{"compound": "zircon-type scandium arsenate", "space_group": "I41/amd, No. 141", "method": "HSE06", "calculated minimum direct energy gap [eV]": 6.00}
{"compound": "Ca2Fe2TaN5", "space_group": "Pnnm", "method": "r²SCAN", "calculated minimum direct energy gap [eV]": 0.89}
{"compound": "orthorhombic perovskite TcSrO3", "space_group": "Pnma, No. 62", "method": "r²SCAN", "calculated minimum direct energy gap [eV]": 1.44, "calculated energy gap including spin-orbit interaction [eV]": 1.35}
{"compound": "LaBi5O9", "space_group": "Cm", "method": "HSE06", "calculated minimum direct energy gap [eV]": 2.13}
{"compound": "hexagonal Ga3CuO5", "space_group": "P63/mmc, No. 194", "method": "r²SCAN", "calculated minimum direct energy gap [eV]": 1.74}
{"compound": "beta-Al2TiO5", "space_group": "Cmcm", "method": "r2SCANh", "calculated minimum direct energy gap [eV]": 4.70, "ρ [g/cm3]": 3.75, "formation energy ΔE_cp relative to the most competing phases [meV atom⁻¹]": 24, "observed": "density 3.62 g/cm³ (orthorhombic)"}
{"compound": "monoclinic VTi2O5", "space_group": "Cc, No. 9", "method": "r2SCAN+U", "calculated minimum direct energy gap [eV]": 0.73}
{"compound": "LiMgZnCoMn2O8", "space_group": "P43", "method": "HSE06", "calculated minimum direct energy gap [eV]": 3.39, "ρ [g/cm3]": 4.82}
{"compound": "K2NiAlO4", "space_group": "I-4", "method": "r2SCAN+U", "calculated minimum direct energy gap [eV]": 1.97}
{"compound": "orthorhombic titanium(III) oxide", "space_group": "Pbcn, No. 60", "method": "r2SCAN+U", "calculated minimum direct energy gap [eV]": 1.27}
{"compound": "monoclinic B21C2", "space_group": "C2/m, No. 12", "method": "HSE06", "calculated minimum direct energy gap [eV]": 1.82}
{"compound": "monoclinic CrNaRbSe2", "space_group": "P21/m, No. 11", "method": "HSE06", "calculated minimum direct energy gap [eV]": 2.66}